Within HSE06 hybrid DFT, ZrSc$_2$O (space group Cmmm, #65) (remark: doubtful: it includes the strain energy of another functional's geometry) is found to have a formation energy of -1.52 eV/atom.
Within DFT (PBEsol), SnPt$_2$Ca$_2$ (space group Immm, #71) is found to have a formation energy of -0.91 eV/atom.